{"formula": "(101)-oriented α-cristobalite SiO2 with a single-silanol surface concentration of 4.9 × 10¹⁴ cm⁻²", "case": "N atom (in C4H13N2OZr; bonded to 2 C and Zr; accepting an H bond from O; one of 2 alike) of the adsorbed product of the step O-Zr(NMe2)3* + H2O → O-Zr(NMe2)2(OH)* + HNMe2 (earlier: Zr(NMe2)4 binds at O-H and loses NMe2 as HNMe2), coverage 0.61 per nm²", "xc": "HSE06 ΔSCF on r2SCAN+rVV10 geometries", "remark": "its lab check passed, but had no case like this; the product may have lower forms", "nitrogen 1s ionisation energy referred to the adsorbate-free surface's vacuum level after calibration against a single measured line [eV]": 403.48}
{"formula": "β-Si3N4(0001) with 6.0 NH2 and 6.0 NH per nm²", "case": "surface N atom (bonded to H and Si, and to B of the adsorbate; donating an H bond to N; level with the adsorbate-free surface's top heavy atom) beside the adsorbed product of the step N-BCl2* + NH3 → N-BCl(NH2)* + HCl (earlier: BCl3 binds at N-H and loses Cl as HCl), coverage 0.67 per nm²", "xc": "r2SCAN ΔSCF on r2SCAN+rVV10 geometries", "remark": "its lab check passed, but had no case like this; the product may have lower forms", "nitrogen 1s ionisation energy referred to the adsorbate-free surface's vacuum level after calibration against a single measured line [eV]": 401.51, "XPS chemical shift of N 1s from the substrate component [eV]": 1.09, "ΔBE_initial(N 1s) vs. substrate peak [eV]": 0.50, "final-state component of the N 1s CLS (referenced to the substrate line) [eV]": 0.59}